DFT results

Within harmonic transition-state theory on optB88-vdW//rev-vdW-DF2, the reaction Ir(EtCp)(chd)* → Ir(cyclo[CH2CHCHCHCHCH])(EtCp)* + H* on Ir(111) precovered with 5.0 O per nm² (1.61 nm² cell, chd: 1,3-cyclohexadiene) (remark: the same calculation in rev-vdW-DF2 missed its lab check on clean surfaces' barriers; an adsorbed state may be short-lived; may be too fast, as any rise to the separated fragments isn't counted) is found to have a log10 of the forward rate constant in s⁻¹ (200 °C) of 8.5, a log10 of the forward rate constant in s⁻¹ (300 °C) of 9.3 and a log10 of the forward rate constant in s⁻¹ (400 °C) of 9.8.
Within DFT (r2SCAN), N substituting for O near the SiO₂/Al₀.₂₅Ga₀.₇₅N interfaces on both polar faces (5.5 Å into the amorphous SiO2 from interface 2, the N face, (000-1), of Al0.25Ga0.75N against SiO2, at a site bonded to 2 Si, Fermi level at the VBM of Al0.25Ga0.75N, against N2 molecules and O2 molecules) (remark: one site in one model; not checked against measurements) is found to have a formation energy (charge +1) of 3.70 eV and a formation energy (charge 0) of 5.36 eV.
An O atom (bonded to 1 In and 2 Zn; 3.70 Å from the defect) at interstitial H (charge -1; as a hydroxyl; nearest metals Zn at 2.5 Å, Zn at 2.5 Å, In at 2.7 Å, In at 2.9 Å and Zn at 3.0 Å) in In-Zn-O in the amorphous phase (In:Zn at. ratio 1:2) was studied in HSE06 on r2SCAN geometries (remark: such values missed their lab check; a learned potential made the glass; it may ionize in a larger cell; metals trap two of the electrons, and in HSE06 such forms are almost never as stable as charge +1; includes a lasting rearrangement of the glass), where its quadrupole coupling C_Q of ¹⁷O equals 5.56 MHz.
the cleavage of the W–O bond by HCl in water for the WO₂(OH)-OWO₂OH cluster model of WO₃ (1 M preassembled etchant plus 3 more explicit water molecules, initial binding of the incoming ligand at the metal, not the lowest channel identified) was studied in r2SCAN-D4/SMD//B3LYP-D4 (remark: this method missed its lab check; the metal has fewer neighbors than in many solids, so may react far more easily than its film; the metal may hold too few waters; ωB97M-V's barriers on metals are below measured ones; forms with a further bridge, which can be much lower, were left out), where its Gibbs energy barrier at 25 °C (largest rise from the reactants or any minimum reached first) equals 49.0 kJ/mol.
S on C's site next to a vacancy of Si in 4H-SiC (space group P63mc) (on the hexagonal site of Si and the quasi-cubic site of C, net spin 1 μB at charge +1 and 2 μB at charge 0) was studied in HISS (remark: the spin is unsure; may be a broken-symmetry spin state; such barriers missed their lab check, and real ones can be far lower), where its classical capture barrier from the configuration-coordinate curves (hole capture at charge 0) equals 0.91 eV and its Marcus capture barrier (hole capture at charge 0) equals 0.97 eV.
Within DFT (r2SCAN), an O atom (bonded to 3 Ga; 3.51 Å from the defect) at interstitial H (charge -1; as a hydroxyl; nearest metals Ga at 2.3 Å, Ga at 2.8 Å, Ga at 2.8 Å, Ga at 2.8 Å and Ga at 3.2 Å) in In-Ga-O in the amorphous phase (In:Ga at. ratio 1:5) (remark: such values missed their lab check; a learned potential made the glass; the structure isn't a minimum in HSE06; metals trap two of the electrons, and in HSE06 such forms are almost never as stable as charge +1) is found to have a quadrupole coupling C_Q of ¹⁷O of 4.35 MHz and a field-gradient asymmetry η of 0.20.
Al on Ga's site next to F on N's site in wurtzite GaN (space group P63mc) (charge 0) was studied in DFT (r2SCAN) (remark: such values missed their lab check), where its initial-state N 1s binding-energy shift from the perfect crystal (one atom 2.0 Å from the defect's centre) equals -0.36 eV, its initial-state N 1s binding-energy shift from the perfect crystal (one atom 2.2 Å from the defect's centre) equals -0.18 eV, its initial-state N 1s binding-energy shift from the perfect crystal (one atom 2.4 Å from the defect's centre) equals -0.06 eV, its initial-state N 1s binding-energy shift from the perfect crystal (one atom 3.2 Å from the defect's centre) equals 0.08 eV, its initial-state N 1s binding-energy shift from the perfect crystal (one atom 3.3 Å from the defect's centre, the lower in value of 2 sorts there) equals 0.05 eV and its initial-state N 1s binding-energy shift from the perfect crystal (one atom 3.3 Å from the defect's centre, the higher in value of 2 sorts there) equals 0.23 eV.
WOF₃ adsorbed on the O-precovered (12.1 nm⁻²), Si-terminated (112) surface of tetragonal WSi₂ (supercell area of 1.24 nm²) was studied in r2SCAN+rVV10//rev-vdW-DF2 (remark: the same calculation in rev-vdW-DF2 missed its lab check on clean surfaces; the surface itself rearranges; the layer rearranges into a higher form than its reference, and a lower one may exist; may include a further rebuilding of the surface), where its adsorption energy (negative if bound) equals -2.41 eV.
the dissociation of Al(N(CH₃)₂)3Cl* into Al(N(CH₃)₂)2Cl* and N(CH₃)₂* on Al-terminated NiAl(100) was studied in harmonic transition-state theory on r2SCAN+rVV10//rev-vdW-DF2 (remark: the same calculation in rev-vdW-DF2 missed its lab check on barriers), where its log10 of the forward rate constant in s⁻¹ (200 °C) equals 5.7, its log10 of the forward rate constant in s⁻¹ (300 °C) equals 7.0, its log10 of the forward rate constant in s⁻¹ (400 °C) equals 7.9 and its log10 of the backward rate constant in s⁻¹ (300 °C, per site at unit coverages) equals -0.6.
Within r2SCAN+rVV10, the reaction N-H* + SiH2(NEt2)2 → N-SiH2(NEt2)* + HNEt2 (first ligand exchange) on Si(100)-(2×1), with one NH2 and one H on each dimer, and every NH2 on the same side of the row (1.18 nm² cell) is found to have a zero-point correction to the adsorption energy before reaction of -0.01 eV and a zero-point correction to the reaction energy (from the separated reactants to the separated products) of 0.04 eV.
The reaction F(g) → F(surface) on F/Cu(100) with 23.7 F atoms nm⁻² adsorbed on the originally clean surface (1.01 nm² supercell) was studied in r2SCAN+rVV10 (remark: this method missed its lab check; a rebuilt layer, which a real surface needn't reach), where its mean reaction energy (from zero up to this coverage) equals -3.77 eV.
An O atom (bonded to 1 In and 3 Ga; to 1 In and 2 Ga without the defect; 3.40 Å from the defect) at an O vacancy (charge 0; the missing O was bonded to 3 Ga; nearest metals Ga at 1.6 Å, Ga at 2.5 Å, Zn at 2.6 Å, Ga at 2.6 Å and Ga at 3.3 Å) in amorphous oxide with a metal composition of In:Ga:Zn = 1:3:2 was studied in DFT (r2SCAN) (remark: not checked against measurements; a learned potential made the glass; with the core hole its sign may differ), where its initial-state O 1s binding-energy shift (relative to its element's mean in the defect-free film) equals 0.18 eV and its initial-state O 1s binding-energy shift (relative to the same atom without the defect) equals -0.31 eV.
An O atom (bonded to 2 In and 1 Zn; 2.82 Å from the defect) at an O vacancy with one H 3.3 Å away (charge -1; as H on metal; the missing O was bonded to 2 Ga and 1 Zn; the metals nearest to the vacant site are Ga at 1.6 Å, In at 2.0 Å, Ga at 2.2 Å, Zn at 3.3 Å and In at 3.7 Å) in amorphous In-Ga-Zn oxide (In:Ga:Zn = 10:1:1) was studied in DFT (r2SCAN) (remark: not checked against measurements; a learned potential made the glass; it may ionize in a larger cell; metals trap two of the electrons, and in HSE06 such forms are almost never as stable as charge +1; includes a lasting rearrangement of the glass; without the cell's charged background, about 0.2 eV higher per unit of positive charge; with the core hole its sign may differ), where its initial-state O 1s binding-energy shift (relative to its element's mean in the defect-free film) equals -0.76 eV and its initial-state O 1s binding-energy shift (relative to the same atom without the defect) equals 0.00 eV.
Within DFT (PBEsol), randomly placed W atoms on Ru sites in Ru (space group P63/mmc) (6.2 per 100 lattice sites) is found to have a density of states at the Fermi level of 0.78 states/(eV atom).
Within ωB97X-D3(BJ), the transition state of the gas-phase reaction Mo(cyclo[CH2CHCHCHCHCHCH])(CO)2 + Si(NH2)(OSiH3)3 → MoH(NHSi(OSiH3)3)(cyclo[CH2CHCHCHCHCHCH])(CO)2 (singlet path; second reactant: a molecular model of an amino group on oxide; surface modeled: silicon oxynitride) is found to have a H-N distance (breaking bond) of 1.59 Å, a H-N Mayer bond order (breaking bond) of 0.13, a Mo-H distance (forming bond) of 1.69 Å, a Mo-H Mayer bond order (forming bond) of 0.54, a Mo-N distance (forming bond) of 2.18 Å and a Mo-N Mayer bond order (forming bond) of 0.47.
A tungsten substitutional on gallium in indium gallium zinc oxide (InGaZnO₄) (space group P2/m) (Ga and Zn ordered in rows, charge +1, spin 1, about Cs symmetry, nucleus: Ga with 5 O at 1.86 to 2.17 Å, 3.36 Å from the atom with the most spin, mean of 2 alike) was studied in DD-PBE0 on HSE06 geometries, where its net spin on the atom (in its Voronoi cell) equals 0.003 electrons.
Within r2SCAN+rVV10, the reaction O-Co(C5H5)* + N2H4 → O-Co(NHNH2)* + CpH (co-reactant's ligand exchange; following O-H* + CoCp2 → O-Co(C5H5)* + CpH; the grafted Co is bonded to one O and one OH of the surface) on alpha-cristobalite SiO₂ (101) surface, single silanol coverage 4.9 /nm² (1.63 nm² supercell) (remark: this method missed its lab check on barriers; a lower path may exist; a spin crossing wasn't calculated; its electronic state is in doubt; other bonds change too; the reference surface isn't in its lowest form) is found to have an overall barrier (largest rise from any state to a later one, desorption included) of 1.91 eV.
Argon in an interstitial position in yttrium aluminum garnet (Y₃Al₅O₁₂) (under the most favourable growth conditions for the dopant, Δμ_Ar = 0 eV relative to the elemental phase) was studied in r2SCAN with HSE06 band edges (remark: a lower state may be missing; the guest may have taken a host atom's site; not checked against measurements), where its formation energy with Fermi level at valence band top (charge +2) equals 3.11 eV.
N_O + H near the interface of amorphous Al₂O₃ on amorphous InGaZnO₄ (0.2 Å deep in a-InGaZnO₄, measured from interface 1) was studied in DFT (r2SCAN) (remark: one site in one model; not checked against measurements), where its binding energy (positive if bound) relative to a free H atom (charge 0 before and after) equals 4.34 eV and its binding energy (positive if bound) relative to a free H atom (Fermi level at the CBM of amorphous InGaZnO4) equals 4.20 eV.
An O atom (bonded to 3 In and 1 Zn at 1.94 to 2.29 Å) in amorphous oxide with a metal composition of In:Ga:Zn = 2:3:1 (quenched structure 3, no defects) was studied in DFT (r2SCAN) (remark: such values missed their lab check; a learned potential made the glass), where its quadrupole coupling C_Q of ¹⁷O equals 3.89 MHz and its field-gradient asymmetry η equals 0.14.
An O atom (bonded to 3 In at 2.03 to 2.11 Å) (the higher in coupling of 2 such) in In-Ga-O in the amorphous phase (In:Ga at. ratio 2:1) (quenched structure 7, no defects) was studied in DFT (r2SCAN) (remark: such values missed their lab check; a learned potential made the glass), where its quadrupole coupling C_Q of ¹⁷O equals 5.57 MHz and its field-gradient asymmetry η equals 0.27.
Within rev-vdW-DF2, the dissociation of adsorbed SiBr₂CH₃ into adsorbed CH₃ and SiBr₂ on Si-terminated ZrSi₂(021) (lattice parameters c < a < b) (remark: this method missed its lab check) is found to have an activation barrier from the adsorbed reactant of 1.45 eV.
Within DFT (PBEsol), antipolar o-ZrO₂ (Pbca) with 9.38% of cation sites occupied by Ga and 9.38% by V (fully relaxed Zr₂₆Ga₃V₃O₆₄ supercell, one special quasi-random structure) (remark: not checked against measurements) is found to have a calculated band gap (counting any defect levels) of 1.92 eV.
the cleavage of the Y–O bond by HCl in water for the YCl₂(H₂O)-OY(OH)₂(H₂O) cluster model of Y₂O₃ (1 M preassembled etchant plus 3 more explicit water molecules, initial binding of the incoming ligand at the metal, not the lowest channel identified) was studied in PBE0-D3(BJ)/SMD//B3LYP-D4 (remark: this method missed its lab check; the metal has fewer neighbors than in many solids, so may react far more easily than its film; the metal may hold too few waters; ωB97M-V's barriers on metals are below measured ones; forms with a further bridge, which can be much lower, were left out), where its Gibbs energy barrier at 25 °C (largest rise from the reactants or any minimum reached first) equals 47.1 kJ/mol.